DFT results

When the (10-11) face of Mo3S3Br (space group R-3) is calculated with DFT-r2SCAN, the r2SCAN molecular adsorption energy of H2O is -0.90 eV.